First-principles data

orthorhombic NbV₂C₃ in No. 71 was studied in WC, where its D(E) averaged from about 0.4 eV below to about 0.4 eV above E_F equals 0.526 states/eV per atom. Within DFT-r2SCAN, a neutral vacant titanium site (Va_Ti) in orthorhombic ZrTiAl₂Sb₂ in No. 22 (supercell of 36 atoms) is found to have a D(E) averaged from about 0.4 eV below to about 0.4 eV above E_F of 0.492 states/eV per atom. Within vdW-DF2, a neutral vacant silicon site (Va_Si) in cubic CoNi₃Si₈ in No. 221 (supercell of 24 atoms) is found to have a D(E) averaged from about 0.4 eV below to about 0.4 eV above E_F of 0.284 states/eV per atom. Within DFT-PBE, γ-Co₂SiO₄ is found to have a D(E) averaged from about 0.4 eV below to about 0.4 eV above E_F of 0.586 states/eV per atom, a spin polarisation in the vicinity of the Fermi level of -98.52 % and a maximum spin magnetic moment on a single atom of 2.531 μB. Experimentally, Co2SiO4 (Pnma) has an ordered moment of 3.35 μB (single crystal, for Co, Co2 site (4c), neutron diffraction). Within DFT-r2SCAN, orthorhombic ZrTiSi₂ in No. 31 is found to have a D(E) averaged from about 0.4 eV below to about 0.4 eV above E_F of 0.328 states/eV per atom. Within DFT-PBE, a phosphorus atom occupying a germanium lattice site (P_Ge) in cubic Si₄Ge₃C in No. 215 (1 of 12 replaced) (remark: doubtful) is found to have a D(E) averaged from about 0.4 eV below to about 0.4 eV above E_F of 0.133 states/eV per atom. Within DFT-r2SCAN, A15 V₃Si is found to have a D(E) averaged from about 0.4 eV below to about 0.4 eV above E_F of 1.184 states/eV per atom. Zr substituting for Hf in HfTiGe2 in Pmma (25% Zr) was studied in DFT-PBE, where its D(E) averaged from about 0.4 eV below to about 0.4 eV above E_F equals 0.547 states/eV per atom. Within rSCAN, a nitrogen atom occupying an oxygen lattice site (N_O) (2-fold site) in rhombohedral HgGeO₃ in No. 155 (1 of 18 replaced) is found to have a D(E) averaged from about 0.4 eV below to about 0.4 eV above E_F of 0.155 states/eV per atom. Within DFT (LDA), Hf substituting for Ta in VTaC2 in R-3m (25% Hf) is found to have a D(E) averaged from about 0.4 eV below to about 0.4 eV above E_F of 0.433 states/eV per atom. A neutral vacant titanium site (Va_Ti) in tetragonal TiRuO₄ in No. 113 (supercell of 24 atoms) was studied in DFT-PBEsol, where its D(E) averaged from about 0.4 eV below to about 0.4 eV above E_F equals 0.595 states/eV per atom. A nitrogen atom occupying a boron lattice site (N_B) in cubic LaB₁₂ in No. 225 (dopant: N, 8.33%) was studied in DFT-PBE, where its D(E) averaged from about 0.4 eV below to about 0.4 eV above E_F equals 0.113 states/eV per atom. A lead atom occupying a niobium lattice site (Pb_Nb) in orthorhombic TaNbCN in No. 25 (1 of 8 replaced) was studied in DFT-r2SCAN, where its D(E) averaged from about 0.4 eV below to about 0.4 eV above E_F equals 0.372 states/eV per atom. A neutral Nb-on-Mo antisite in NbMoSe4 in Cm (36-atom cell) was studied in r2SCAN+D3(BJ) (remark: doubtful), where its D(E) averaged from about 0.4 eV below to about 0.4 eV above E_F equals 0.463 states/eV per atom. AgCuAl4 in Cmme was studied in DFT-PBEsol, where its D(E) averaged from about 0.4 eV below to about 0.4 eV above E_F equals 0.336 states/eV per atom. Within DFT-PBE, a bromine atom occupying a sulfur lattice site (Br_S) in cubic NiPS in No. 198 (1 of 8 replaced) is found to have a D(E) averaged from about 0.4 eV below to about 0.4 eV above E_F of 0.501 states/eV per atom. Within DFT-PBE, Ir2RhCo9 in P-62m is found to have a D(E) averaged from about 0.4 eV below to about 0.4 eV above E_F of 1.142 states/eV per atom, a spin polarisation in the vicinity of the Fermi level of -29.87 %, a maximum spin magnetic moment on a single atom of 1.733 μB and an E_mix (ref. IrCo₃ and RhCo₃, both P6̄m2) of -2.725 meV per atom. A neutral vacant hafnium site (Va_Hf) (site 1 of 2) in rhombohedral Hf₄ZrN₅ in No. 166 (supercell of 40 atoms) was studied in DFT-r2SCAN, where its D(E) averaged from about 0.4 eV below to about 0.4 eV above E_F equals 0.251 states/eV per atom. Within DFT-PBE, hexagonal Be₂TaVB₂ in No. 187 is found to have a D(E) averaged from about 0.4 eV below to about 0.4 eV above E_F of 0.161 states/eV per atom. Within DFT-r2SCAN, a sodium atom occupying a hafnium lattice site (Na_Hf) in trigonal HfMoCN in No. 156 (1 of 9 replaced) is found to have a D(E) averaged from about 0.4 eV below to about 0.4 eV above E_F of 0.310 states/eV per atom. A cadmium atom occupying an indium lattice site (Cd_In) in tetragonal AuAg₉In₂ in No. 123 (1 of 4 replaced) was studied in AM05 (remark: doubtful), where its D(E) averaged from about 0.4 eV below to about 0.4 eV above E_F equals 0.269 states/eV per atom. Within DFT-PBE, neutral lithium at an interstitial site (Liᵢ) in rhombohedral LuScSbBi in No. 160 (supercell of 28 atoms) is found to have a D(E) averaged from about 0.4 eV below to about 0.4 eV above E_F of 0.210 states/eV per atom. Within DFT-r2SCAN, tetragonal AgCuSn in No. 139 is found to have a D(E) averaged from about 0.4 eV below to about 0.4 eV above E_F of 0.316 states/eV per atom. Within r2SCAN+rVV10, HfZrCoNi3Si4 in P2 is found to have a D(E) averaged from about 0.4 eV below to about 0.4 eV above E_F of 0.448 states/eV per atom, a spin polarisation in the vicinity of the Fermi level of -0.24 % and a maximum spin magnetic moment on a single atom of 1.010 μB. Within DFT-PBE, a germanium atom occupying a silicon lattice site (Ge_Si) in tetragonal Zr₂Si in No. 140 (1 of 8 replaced) is found to have a D(E) averaged from about 0.4 eV below to about 0.4 eV above E_F of 0.564 states/eV per atom. Within DFT-PBE, neutral nitrogen at an interstitial site (Nᵢ) in cubic CuAu₇ in No. 225 (supercell of 32 atoms) is found to have a D(E) averaged from about 0.4 eV below to about 0.4 eV above E_F of 0.351 states/eV per atom. Within DFT-r2SCAN, infinite-layer CaCuO₂ is found to have a D(E) averaged from about 0.4 eV below to about 0.4 eV above E_F of 0.168 states/eV per atom. Bi substituting for Sn in Sn2CSi in P-4m2 (1 in 16) was studied in DFT-PBEsol, where its D(E) averaged from about 0.4 eV below to about 0.4 eV above E_F equals 0.179 states/eV per atom. Within DFT-PBEsol, Al4AsP3 in Pm-3m is found to have a D(E) averaged from about 0.4 eV below to about 0.4 eV above E_F of 0.328 states/eV per atom, a frequency of the highest optical mode at Γ in the computed cell of 301.4 1/cm and an E_mix (ref. AlAs and AlP, both Fm3̄m) of 14.59 meV per atom. A neutral As-on-Al antisite in In3AlAsSb3 in R3m (32-atom cell) was studied in DFT-PBEsol, where its D(E) averaged from about 0.4 eV below to about 0.4 eV above E_F equals 0.483 states/eV per atom. triclinic AgFeGa₄Se₈ in No. 1 was studied in DFT-PBE, where its D(E) averaged from about 0.4 eV below to about 0.4 eV above E_F equals 0.356 states/eV per atom, its spin polarisation in the vicinity of the Fermi level equals -4.46 % and its maximum spin magnetic moment on a single atom equals 3.216 μB. Within DFT-r2SCAN, a boron atom occupying a carbon lattice site (B_C) in rhombohedral HfNbCN in No. 160 (1 of 7 replaced) is found to have a D(E) averaged from about 0.4 eV below to about 0.4 eV above E_F of 0.308 states/eV per atom.